| Crystal | Symmetry | Case | Method | Remark | Result |
|---|---|---|---|---|---|
| Ge-I | - | interstitial Si (Si_i), charge state +2, free-carrier scattering neglected, defect concentration 1 × 10²⁰ cm⁻³, T = 300 K, RTA | r2SCAN + T-matrix and Boltzmann transport | this method missed its lab check on dopants that give free carriers | vibrational frequency below which modes carry 50% of the phonon heat flux 1.1 THz; MFP at the 50% point of the phonon thermal conductivity accumulation function 920 nm |
| zinc-blende InP | - | Nb substituting for In (Nb_In), charge state +2, free-carrier scattering neglected, defect concentration 1 × 10²⁰ cm⁻³, T = 300 K, RTA | PBEsol (partly with r2SCAN force constants) + T-matrix and Boltzmann transport | the same calculation in r2SCAN missed its lab check on dopants that give free carriers; the defect's scattering is probably a little low; from a small supercell, whose images affect the defect strongly | vibrational frequency below which modes carry 50% of the phonon heat flux 0.97 THz; MFP at the 50% point of the phonon thermal conductivity accumulation function 430 nm |
| beta-Si3N4 | - | O substituting for N (O_N), N 2c site on the threefold axis, charge state +1, free-carrier scattering neglected, defect concentration 1 × 10²⁰ cm⁻³, 300 K, RTA | HSE06 (partly with r2SCAN force constants) + T-matrix and Boltzmann transport | the same calculation in r2SCAN missed its lab check on dopants that give free carriers; the defect's scattering is probably a little low; this method makes the pure crystal's conductivity far too high | vibrational frequency below which modes carry 50% of the phonon heat flux 4.7 THz; MFP at the 50% point of the phonon thermal conductivity accumulation function 280 nm |
| zinc-blende Ge0.5Si0.5 | F-43m | interstitial Al (Al_i), ordered structure, +1 charge state, defect concentration 1×10²⁰ cm⁻³, 300 K, RTA, electron-phonon scattering neglected | PBEsol (partly with r2SCAN force constants) + T-matrix and Boltzmann transport | the same calculation in r2SCAN missed its lab check on dopants that give free carriers; from a small supercell, whose images affect the defect strongly; the real, disordered material conducts heat much less well | vibrational frequency below which modes carry 50% of the phonon heat flux 1.5 THz; MFP at the 50% point of the phonon thermal conductivity accumulation function 1100 nm |
| ZnInGaO4 | R3m | vacancy on In's site, ordered model, charge -3, no free-carrier scattering, 1e20 defects/cm³, 300 K, relaxation-time approximation | HSE06 (partly with r2SCAN force constants) + T-matrix and Boltzmann transport | the same calculation in r2SCAN missed its lab check on dopants that give free carriers; the defect's scattering is probably a little low; the real, disordered material conducts heat much less well; a lower structure may have been missed; this charge state may not be the stable one | vibrational frequency below which modes carry 50% of the phonon heat flux 1.3 THz; MFP at the 50% point of the phonon thermal conductivity accumulation function 200 nm |
| alpha-Al2O3 | - | S substituting for O (S_O), charge state 0, defect concentration 1×10²⁰ cm⁻³, T = 300 K, within the RTA | HSE06 (partly with r2SCAN force constants) + T-matrix and Boltzmann transport | the same calculation in r2SCAN missed its lab check | vibrational frequency below which modes carry 50% of the phonon heat flux 4.3 THz; MFP at the 50% point of the phonon thermal conductivity accumulation function 61 nm |
| 3C-SiC | F-43m | Cd on C's site, charge +4, no free-carrier scattering, 1e20 defects/cm³, 300 K, relaxation-time approximation | r2SCAN + T-matrix and Boltzmann transport | this method missed its lab check on dopants that give free carriers; the defect's scattering is probably a little low | vibrational frequency below which modes carry 50% of the phonon heat flux 5.1 THz; MFP at the 50% point of the phonon thermal conductivity accumulation function 230 nm |
| bixbyite In2O3 | Ia-3 | interstitial F, charge -1, no free-carrier scattering, 1e20 defects/cm³, 300 K, relaxation-time approximation | HSE06 (partly with r2SCAN force constants) + T-matrix and Boltzmann transport | the same calculation in r2SCAN missed its lab check on dopants that give free carriers; the defect's scattering is probably a little low | vibrational frequency below which modes carry 50% of the phonon heat flux 1.5 THz; MFP at the 50% point of the phonon thermal conductivity accumulation function 120 nm |
| C | Fd-3m | Na on a lattice site (Na_C), defect conc. 1E20/cm³, zero charge, 3 unpaired e⁻, temp. 300 K, relaxation-time approx. | PBEsol (partly with r2SCAN force constants) + T-matrix and Boltzmann transport | the same calculation in r2SCAN missed its lab check; leaves out scattering by the defect's spin or reorientation; from a small supercell, whose images affect the defect strongly; rough, as a distortion around the defect is nearly unstable | vibrational frequency below which modes carry 50% of the phonon heat flux 11 THz; MFP at the 50% point of the phonon thermal conductivity accumulation function 220 nm |
| cubic BAs | F-43m | O substituting for As (O_As), q = +1, O relaxed off-site, no electron–phonon scattering, defect density 1e20 cm⁻³, T = 300 K, relaxation time approximation | PBEsol (partly with r2SCAN force constants) + T-matrix and Boltzmann transport | the same calculation in r2SCAN missed its lab check on dopants that give free carriers; from a small supercell, whose images affect the defect strongly | vibrational frequency below which modes carry 50% of the phonon heat flux 1.6 THz; MFP at the 50% point of the phonon thermal conductivity accumulation function 860 nm |
| monoclinic ZrO2 | P21/c | Zn on Zr's site, charge -2, no free-carrier scattering, 1e20 defects/cm³, 300 K, relaxation-time approximation | PBEsol (partly with r2SCAN force constants) + T-matrix and Boltzmann transport | the same calculation in r2SCAN missed its lab check on dopants that give free carriers; the defect's scattering is probably a little low; the host's anharmonic force constants fit less well than usual | vibrational frequency below which modes carry 50% of the phonon heat flux 2.8 THz; MFP at the 50% point of the phonon thermal conductivity accumulation function 15 nm |
| wurtzite BeO | P63mc | vacancy on Be's site, charge -2, no free-carrier scattering, 1e20 defects/cm³, 300 K, relaxation-time approximation | HSE06 (partly with r2SCAN force constants) + T-matrix and Boltzmann transport | the same calculation in r2SCAN missed its lab check on dopants that give free carriers; the defect's scattering is probably a little low; a lower structure may have been missed; this charge state may not be the stable one | vibrational frequency below which modes carry 50% of the phonon heat flux 7.2 THz; MFP at the 50% point of the phonon thermal conductivity accumulation function 68 nm |
| wurtzite ZnO | - | As substituting for Zn (As_Zn), charge state +1, free-carrier scattering neglected, defect concentration 1 × 10²⁰ cm⁻³, T = 300 K, RTA | PBEsol (partly with r2SCAN force constants) + T-matrix and Boltzmann transport | the same calculation in r2SCAN missed its lab check on dopants that give free carriers; the defect's scattering is probably a little low; rough, as an atom is too loosely held to be harmonic; rough, as it relaxed to another structure than r2SCAN's; that move may be an artifact of one k-point | vibrational frequency below which modes carry 50% of the phonon heat flux 2.9 THz; MFP at the 50% point of the phonon thermal conductivity accumulation function 20 nm |
| cubic ZnSe | - | Be substituting for Zn (Be_Zn), charge state 0, defect concentration 1×10²⁰ cm⁻³, T = 300 K, within the RTA | PBEsol (partly with r2SCAN force constants) + T-matrix and Boltzmann transport | the same calculation in r2SCAN missed its lab check; a lower structure may have been missed; this charge state may not be the stable one | vibrational frequency below which modes carry 50% of the phonon heat flux 1.2 THz; MFP at the 50% point of the phonon thermal conductivity accumulation function 200 nm |
| alpha-Ga2O3 | R-3c | Hf on Ga's site, charge +1, no free-carrier scattering, 1e20 defects/cm³, 300 K, relaxation-time approximation | PBEsol (partly with r2SCAN force constants) + T-matrix and Boltzmann transport | the same calculation in r2SCAN missed its lab check on dopants that give free carriers; the defect's scattering is probably a little low | vibrational frequency below which modes carry 50% of the phonon heat flux 2.4 THz; MFP at the 50% point of the phonon thermal conductivity accumulation function 52 nm |
| BN | F-43m | Sb substituting for B (Sb_B), charge state 0, defect concentration 1×10²⁰ cm⁻³, T = 300 K, within the RTA | HSE06 (partly with r2SCAN force constants) + T-matrix and Boltzmann transport | the same calculation in r2SCAN missed its lab check; from a small supercell, whose images affect the defect strongly | vibrational frequency below which modes carry 50% of the phonon heat flux 11 THz; MFP at the 50% point of the phonon thermal conductivity accumulation function 61 nm |
| wurtzite GaN | P6_3mc | Ru substituting for Ga (Ru_Ga), charge state +1, free-carrier scattering neglected, defect concentration 1 × 10²⁰ cm⁻³, T = 300 K, RTA | r2SCAN + T-matrix and Boltzmann transport | this method missed its lab check on dopants that give free carriers; the defect's scattering is probably a little low | vibrational frequency below which modes carry 50% of the phonon heat flux 2.2 THz; MFP at the 50% point of the phonon thermal conductivity accumulation function 760 nm |
| zinc-blende GaP | F-43m | calculated under the RTA at a temperature of 300 K | r2SCAN + Boltzmann transport (3- and 4-phonon and isotope scattering) | - | vibrational frequency below which modes carry 10% of the phonon heat flux 0.70 THz; vibrational frequency below which modes carry 50% of the phonon heat flux 2.1 THz; vibrational frequency below which modes carry 90% of the phonon heat flux 3.5 THz |
| zinc-blende GaAs | F-43m | Zr on Ga's site, charge +1, no free-carrier scattering, 1e20 defects/cm³, 300 K, relaxation-time approximation | PBEsol (partly with r2SCAN force constants) + T-matrix and Boltzmann transport | the same calculation in r2SCAN missed its lab check on dopants that give free carriers; the defect's scattering is probably a little low; from a small supercell, whose images affect the defect strongly | vibrational frequency below which modes carry 50% of the phonon heat flux 1.3 THz; MFP at the 50% point of the phonon thermal conductivity accumulation function 120 nm |
| diamond cubic Si | Fd-3m | Au on a lattice site (Au_Si), charge state +1, free-carrier scattering neglected, defect concentration 1 × 10²⁰ cm⁻³, T = 300 K, RTA | PBEsol (partly with r2SCAN force constants) + T-matrix and Boltzmann transport | the same calculation in r2SCAN missed its lab check on dopants that give free carriers; rough, as its electronic state depends on the k-points; the force constants are rough; sensitive to a small gap between the defect's levels | vibrational frequency below which modes carry 50% of the phonon heat flux 4.3 THz; MFP at the 50% point of the phonon thermal conductivity accumulation function 25 nm |
| B3 AlP | - | Zr substituting for Al (Zr_Al), charge state +1, free-carrier scattering neglected, defect concentration 1 × 10²⁰ cm⁻³, T = 300 K, RTA | PBEsol (partly with r2SCAN force constants) + T-matrix and Boltzmann transport | the same calculation in r2SCAN missed its lab check on dopants that give free carriers; the defect's scattering is probably a little low; from a small supercell, whose images affect the defect strongly | vibrational frequency below which modes carry 50% of the phonon heat flux 3.0 THz; MFP at the 50% point of the phonon thermal conductivity accumulation function 83 nm |
| zinc-blende AlAs | F-43m | interstitial O (O_i), charge state 0, defect concentration 1×10²⁰ cm⁻³, T = 300 K, within the RTA | r2SCAN + T-matrix and Boltzmann transport | this method missed its lab check; rough, as an atom is too loosely held to be harmonic | vibrational frequency below which modes carry 50% of the phonon heat flux 1.7 THz; MFP at the 50% point of the phonon thermal conductivity accumulation function 270 nm |
| cubic AlSb | - | interstitial Ni (Ni_i), charge state 0, defect concentration 1×10²⁰ cm⁻³, T = 300 K, within the RTA | PBEsol (partly with r2SCAN force constants) + T-matrix and Boltzmann transport | the same calculation in r2SCAN missed its lab check | vibrational frequency below which modes carry 50% of the phonon heat flux 1.0 THz; MFP at the 50% point of the phonon thermal conductivity accumulation function 640 nm |
| monoclinic HfO2 | P2_1/c | vacancy on the O sublattice, fourfold-coordinated O site, +2 charge state, free-carrier scattering neglected, defect concentration 1×10²⁰ cm⁻³, T = 300 K, RTA | PBEsol (partly with r2SCAN force constants) + T-matrix and Boltzmann transport | the same calculation in r2SCAN missed its lab check on dopants that give free carriers; the defect's scattering is probably a little low; the host's anharmonic force constants fit less well than usual; a lower structure may have been missed; this charge state may not be the stable one | vibrational frequency below which modes carry 50% of the phonon heat flux 2.0 THz; MFP at the 50% point of the phonon thermal conductivity accumulation function 38 nm |